First-principles data

1. bare W(110), ordered monolayer of the carboxylic acid C11H5F17O2 (R-COOH → RCOO* + ½ H2, R = 1H,1H,2H,2H-perfluorodecyl), 2.83 molecules per nm², 1 per cell: rev-vdW-DF2 count of tail torsion angles in the gauche state 0 per cell, average number of bonds to the surface 2 per molecule, mean d(O_mol–W_surf) 2.10 angstrom
2. clean Si0.25Ge0.75(001)-2×1, strained to the lattice of Si (−3.0%), reaction Si2H6(g) → Si2H5* + H* (dissociative adsorption) at the two atoms of one dimer (bare Si and bare Si), 2.36 nm² cell: r2SCAN+rVV10 (remark: one random arrangement of the alloy) Si-Si bond length of the newly formed bond in the product 2.34 angstrom, length of the newly formed H-Si bond in the product 1.49 angstrom
3. sapphire (Al2O3), Si-vacancy pair (Si_Al–Va_O), charge -2, spin 1/2, about C1 symmetry, nucleus: Al with 5 O at 1.79 to 2.16 Å, 2.33 Å from the atom with the most spin: r2SCAN on HSE06 geometries (remark: the isotropic part lacks core polarization) ²⁷Al Fermi contact coupling A_iso 110 MHz, b(²⁷Al) = (A_∥ − A_iso)/2 6.25 MHz
4. glassy InGaZnO4, O atom (bonded to 2 In and 3 Zn; to 1 In and 3 Zn without the defect; 3.28 Å from the defect) at interstitial H (charge -1; as a hydroxyl; nearest metals Zn at 2.4 Å, Zn at 2.5 Å, Ga at 2.5 Å, Ga at 2.5 Å and In at 2.8 Å): HSE06 on r2SCAN geometries (remark: such values missed their lab check; a learned potential made the glass; metals trap two of the electrons, and in HSE06 such forms are almost never as stable as charge +1) C_Q(¹⁷O) 2.91 MHz
5. adlayer of CH on the Si termination of C54-structured TiSi2(111), periodic surface cell of 1.36 square nanometres: rev-vdW-DF2 (remark: not checked against measurements; the surface itself rearranges) average formation energy per adsorbate at a coverage of 5.1 nm⁻², relative to gas-phase CH4 and H2 1.10 eV, average formation energy per adsorbate at a coverage of 8.8 nm⁻², relative to gas-phase CH4 and H2 1.30 eV, average formation energy per adsorbate at a coverage of 11.0 nm⁻², relative to gas-phase CH4 and H2 1.38 eV, average formation energy per adsorbate at a coverage of 11.7 nm⁻², relative to gas-phase CH4 and H2 1.50 eV
6. non-crystalline sp² BN, one Ar atom, static structure, most stable location in one simulation box, center-to-nearest-atom distance in undisturbed glass: 3.17 Å, shortest contact: Ar···B 3.17 Å: r2SCAN+rVV10 (remark: the glass is a bond-switching model) highest harmonic normal-mode frequency of the gas species with the glass network fixed 80 cm-1, 2nd highest guest harmonic frequency in the frozen-host approximation 50 cm-1, 3rd highest guest harmonic frequency in the frozen-host approximation 40 cm-1
7. β-Si3N4(0001) with surface group densities of 6.0 nm⁻² (OH) and 6.0 nm⁻² (NH), reaction BuSH → SBu* + H* (by S-H scission, opening one of the surface's Si-N bonds; BuSH = butanethiol), 1.50 nm² periodic slab model: HSE06-D3(BJ)//r2SCAN+rVV10 (remark: r2SCAN+rVV10 missed its lab check on barriers; a higher saddle may lie on the way; a lower path may exist; the slab has a lower form) surface reaction barrier starting from the adsorbed state 2.47 eV, apparent barrier (transition state vs. separated reactants) 1.82 eV
8. gas-phase reaction SiMe3(OMe) → SiHMe3 + HCHO: transition-state theory on r2SCAN-D4//PBE0-D3(BJ) (remark: not checked against measurements) common logarithm of the unimolecular rate coefficient in the high-pressure limit (s⁻¹), 200 °C -20.4, common logarithm of the unimolecular rate coefficient in the high-pressure limit (s⁻¹), 300 °C -14.6, common logarithm of the unimolecular rate coefficient in the high-pressure limit (s⁻¹), 400 °C -10.5
9. hexagonal TiB2 in P6/mmm, vacancy-assisted Si migration, on the Ti sublattice, in a pair with one Ti vacancy: optB86b-vdW on r2SCAN geometries (remark: not checked against measurements; may not be converged with the cell's size) impurity–vacancy binding energy (positive if attractive) 0.69 eV
10. GaN (wurtzite), Sc content 25% of cation sites, (0001) film, biaxial strain ε = -2%, one Ga36Sc12N48 quasirandom cell, lowest-lying unconstrained +P to −P path found, 48 f.u.: r2SCAN+rVV10 (remark: not checked against measurements) energy barrier to polarisation reversal, ΔE_b 103.4 meV per formula unit
11. bare Co(0001), surface Co atom (bonded to 9 Co, and to O of the adsorbate; 0.2 Å above the adsorbate-free surface's top heavy atom) beside intact adsorbed MeOH, coverage 1.19 per nm²: PBEsol ΔSCF on r2SCAN+rVV10 geometries (remark: its calibration, in a metal, may not carry over; about the mean of a spin-split line) Co 2p3/2 core-level binding energy relative to E_F (calibrated against one experimental peak) 778.22 eV
12. amorphous indium gallium zinc oxide with an atomic ratio of In:Ga:Zn = 5:1:3, In atom (bonded to 5 O; 2.95 Å from the defect) at an O vacancy (charge 0; the missing O was bonded to 3 In; nearest metals In at 2.0 Å, Zn at 2.2 Å, In at 2.4 Å, In at 2.5 Å and In at 2.9 Å): r²SCAN (remark: not checked against measurements; a learned potential made the glass; the structure isn't a minimum in HSE06; it may ionize in a larger cell; with the core hole its sign may differ) initial-state In 1s core-level shift (CLS) from the mean In binding energy in the defect-free film -0.05 eV, initial-state In 1s core-level binding energy shift relative to the same atom in the defect-free structure 0.04 eV
13. GaSb, P at an interstitial site: HSE06 (remark: a lower state may be missing; this method missed its lab check) upper limit of the stable charge-state range 1 e, lowest stable charge state -1 e
14. gas-phase ion-pair formation e⁻ + BEt2Cl → BEt2⁺ + Cl⁻ + e⁻: r2SCAN-D4//ωB97X-D3(BJ) (remark: not checked against measurements) thermochemical threshold at 0 K 7.64 eV
15. freestanding polar orthorhombic (Pmn2_1) HfO2 (110) slab with 5 cation layers, planes indexed using lattice constants 3.4, 5.1, 3.8 Å, after adsorption of 4 H2O on each face of the 47 Å² cell: r2SCAN+rVV10 (remark: not checked against measurements) separation of cation layers 1 and 2 (layer 1 outermost, mean of the two faces) 2.822 angstrom, separation of cation layers 2 and 3 (layer 1 outermost, mean of the two faces) 2.841 angstrom
16. the gas-phase reaction HfCl3(NHMe) → HfHCl3 + HN=CH2: transition-state theory on r2SCAN-D4//PBE0-D3(BJ) (remark: not checked against measurements; the saddle lies below the separated products) common logarithm of the unimolecular rate coefficient in the high-pressure limit (s⁻¹), 200 °C -9.4, common logarithm of the unimolecular rate coefficient in the high-pressure limit (s⁻¹), 300 °C -4.7, common logarithm of the unimolecular rate coefficient in the high-pressure limit (s⁻¹), 400 °C -2.0
17. amorphous SiO2 film on amorphous InGaZnO4, added F atom (bonded to 1 Zn at 1.92 Å and 1 In at 2.16 Å with an angle of 143°; 1.4 Å into the amorphous InGaZnO4 from the interface) at an O vacancy with added 2 F (charge 0; 1.3 Å into the amorphous InGaZnO4 from the interface) in a stack: PBEsol ΔSCF on HSE06 geometries (remark: atoms' shifts narrowly missed their lab check; one small model of the interface) F 1s photoelectron binding energy E_b (from the a-InGaZnO4 valence-band top, scale anchored to one experimental line) 683.06 eV
18. neutral K atom interacting with a neutral Zn atom in vacuum, lowest-energy spin-unrestricted solution found: scalar-relativistic r2SCAN expectation value of S² at a separation of 0.5 Å 3.75, expectation value of S² at a separation of 0.6 Å 0.77, expectation value of S² at a separation of 0.7 Å 0.76, expectation value of S² at a separation of 0.8 Å 0.76, expectation value of S² at a separation of 0.9 Å 0.76, expectation value of S² at a separation of 1 Å 0.76
19. trigonal Ta2N in P-31m, vacancy-assisted Cu migration, on the Ta sublattice, in a pair with one Ta vacancy: r²SCAN Bader charge on Cu in the most stable configuration 0.01 e, Cu magnetic moment in the lowest-energy configuration 0.0 μB, ΔV_rel (ground state) -6.2 Å^3, shortest Cu-N distance in the lowest-energy state 2.19 angstrom, shortest Cu-Ta distance in the lowest-energy state 2.78 angstrom
20. gas-phase dissociative ionization e⁻ + GeH2(NMe3) → GeH2⁺ (as loosely held pieces) + NMe3 + 2 e⁻: B2GP-PLYP-D3(BJ)//ωB97X-D3(BJ) (remark: not checked against measurements) thermochemical threshold at 0 K 10.01 eV
21. orthorhombic Si2N2O in Cmc21, substitutional Fe impurity at the Si site, charge -1, spin 5/2, about C1 symmetry, nucleus: Fe with 1 O at 1.82 Å and 3 N at 1.89 to 1.91 Å, part of the defect and with the most spin: HSE06 local spin population from Voronoi analysis 4.158 electrons, integrated s spin density inside the atomic PAW sphere 0.015 electrons, spin-up minus spin-down p occupation in the atom's PAW sphere 0.088 electrons, d contribution to the site's PAW-sphere spin magnetisation 3.982 electrons
22. elementary step TiI* + H* → Ti* + HI* on Al3Ti(110) with Al termination: harmonic transition-state theory on rev-vdW-DF2 (remark: this method missed its lab check on barriers; a lower minimum lies just before the saddle) log₁₀(k_1/s⁻¹), forward step, per site with θ = 1 for each adsorbed reactant, T = 200 °C -9.7, log₁₀(k_1/s⁻¹), forward step, per site with θ = 1 for each adsorbed reactant, T = 300 °C -5.7, log₁₀(k_1/s⁻¹), forward step, per site with θ = 1 for each adsorbed reactant, T = 400 °C -2.8
23. Si, As-C pair (As_Si–C_i), total magnetic moment 0 μB for q = +1 and 1 μB for q = 0, metastable configuration at q = 0: DD-r2SCAN (remark: such values missed their lab check) vertical transition energy for radiative electron capture, initial charge state +1 0.41 eV, vertical absorption energy for exciting an electron from the defect at charge 0 to the conduction band 0.62 eV, E_em for hole capture at q = 0 (vertical, if radiative) 0.53 eV, E_abs for hole photoemission to the valence band from q = +1 (vertical) 0.74 eV
24. dissociation of adsorbed SiHCl into adsorbed SiCl and H on the Co/Si-terminated CoSi(100) surface: harmonic transition-state theory on rev-vdW-DF2 (remark: this method missed its lab check on barriers) log10(k_f/s⁻¹) at 200 °C 10.9, log10(k_f/s⁻¹) at 300 °C 11.3, log10(k_f/s⁻¹) at 400 °C 11.6, 300 °C reverse rate constant per site at unit coverages, log10(k/s⁻¹) 11.5
25. the gas-phase oxidative addition Rh(EtCp) + NH3 → RhH(EtCp)(NH2): ωB97X-D3(BJ) change in entropy from reactants to products at 298 K and 1 bar -169.9 J/(mol K), zero-point energy correction to the reaction enthalpy 4.8 kJ/mol
26. gas-phase dissociative ionization e⁻ + HfCl(OEt) → Hf(OEt)⁺ + Cl + 2 e⁻: ωB97M-V//ωB97X-D3(BJ) (remark: not checked against measurements; the spin-orbit correction may lower a closed shell slightly too much) thermochemical threshold at 0 K 11.27 eV
27. intermediate of the gas-phase ligand exchange Al(CH3CH(CH3)O)(CH3)2 + Zn(C2H5)2 → Al(C2H5)(CH3)2 + Zn(CH3CH(CH3)O)(C2H5), singlet, both breaking and forming bonds present: PBE0-D3(BJ)//ωB97X-D3(BJ) (remark: not checked against measurements) ΔH(298 K) relative to separated reactants -88.4 kJ/mol
28. gas-phase dissociative ionization e⁻ + SeCl(NEtMe) → Se(NEtMe) + Cl⁺ + 2 e⁻: ωB97M-V//ωB97X-D3(BJ) (remark: not checked against measurements) thermochemical threshold at 0 K 15.55 eV
29. cubic Rh in Fm-3m, free-standing (110) slab, 0.94 nm thick,, number of atomic layers N = 7: PBEsol on rescaled r2SCAN geometries (remark: functionals differ widely on its moments) DOS at E_F 1.62 states/(eV atom)
30. FeSi-type RuSi in P213, interstitial W: r2SCAN with HSE06 band edges (remark: a lower state may be missing; a further charge may be stable; a charge may not be stable; this method missed its lab check) upper limit of the stable charge-state range 4 e, lowest stable charge state 2 e
31. dissociation of BH2(NCO) into BH(NCO) and H in the gas phase: ωB97M-V//ωB97X-D3(BJ) (remark: not checked against measurements) ΔE_diss(0 K) 4.39 eV
32. neutral Zn atom interacting with a neutral Ir atom in vacuum, lowest-energy state found, zero impact parameter, as a function of c.m. collision energy: scalar-relativistic LDA (remark: not checked against measurements) closest-approach distance at 300 eV 0.879 angstrom, closest-approach distance at 1000 eV 0.660 angstrom, closest-approach distance at 3000 eV 0.4867 angstrom